Calculated properties

* HfTi2IrSi4 (Pm), -1.5% biaxial strain in the (001) plane: MACE-MPA-0 (machine-learned potential) mean atomic volume 14.8 Å^3/atom
* PdNi3 (C2/m), [001] axis strained uniaxially by +1.6%: MACE-MPA-0 (machine-learned potential) E(ε) − E(0) 1.289 meV atom⁻¹, uniaxial stress σ (positive in tension) 2.185 GPa
* ordered In0.5Sc0.5N (P-4m2), +1% biaxial strain in (001), no Poisson relaxation: DFT (PBE) calculated smallest valence-to-conduction band gap at the same k-point 1.962 eV
* HfSnO4 (P-4m2), at 20 GPa: DFT (PBEsol) lattice constant a 3.479 Å, length of lattice vector c 5.086 Å, mass per unit volume 9.746 g/cm³, average nearest-neighbor distance 2.013 Å, d_min(O–first shell) 2.007 Å, longest O bond length in the first coordination shell 2.019 Å
* ZrS2, 2D sheet, strained +0.75% along both in-plane axes: DFT-LDA (remark: without LO-TO splitting) highest Γ-point phonon frequency 340 cm-1
* ZrTa4C5 (C2/m): DFT (r2SCAN) lattice constant a 10.57 Å, b 3.184 Å, length of lattice vector c 7.809 Å, mass per unit volume 12.70 g/cm³, average nearest-neighbor distance 2.225 Å, conventional-cell β 119.5 deg
* Co4HfZrSi4 (C2/m): DFT (PBE) mean atomic volume 13.5 Å^3/atom
* LiHfZr2 (Pmm2), [001] axis strained uniaxially by +0.75%: DFT (PBEsol) density of electronic states g(E) within roughly 0.2 eV on either side of the Fermi level 1.226 states/eV per atom, average Fermi velocity 2.468 10⁵ m/s, E(ε) − E(0) 0.119 meV atom⁻¹, uniaxial stress σ (positive in tension) 0.381 GPa